Calculated properties

[HSE06 hybrid DFT] orthorhombic strontium metaborate [Cccm]: calculated band gap = 6.85 eV
[r2SCAN50] monoclinic SnNa2SeTe [P2_1/m]: calculated band gap = 3.12 eV
[DFT-LDA] orthorhombic InAu6Sb [Pmm2], under uniaxial strain of +3% in the [100] direction: calculated band gap = 0.00 eV
[DD-r2SCANH] β-PbO [Pbcm]: calculated band gap = 3.34 eV; vs lab value: band gap 2.7 eV (β-PbO massicot, orthorhombic)
[GW (G0W0 from r2SCAN)] hexagonal MoClI3 [P6_3mc], with the lattice vectors of HfClI3: calculated band gap = 2.77 eV
[evGW0@r2SCAN] monoclinic GaIn4P3As2 [Cm]: calculated band gap = 1.21 eV
[HSE12] TaRh2B4 [Immm], on the lattice of TaCo2B4: calculated band gap = 0.00 eV
[TM] rhombohedral Ag3NiCo4 [R-3m]: calculated band gap = 0.00 eV
[HSE06 hybrid DFT] tetragonal RuCa2LiO6 [I4/m], under uniaxial strain of +0.8% in the [110] direction (remark: doubtful: the cells may differ in a second way, such as a distortion that only some of them made, so their differences needn't come from the stated change): calculated band gap = 0.63 eV
[DFT (PBEsol)] tetragonal Zn4Pt5Mn [P4/mmm]: calculated band gap = 0.00 eV
[DFT (PBEsol)] monoclinic Ga10Cu3FeBa2 [Cm], at a pressure of 2.5 GPa: calculated band gap = 0.00 eV
[HSE12s] A-site-ordered spinel Cr4InCuSe8, uudd state: calculated band gap = 1.07 eV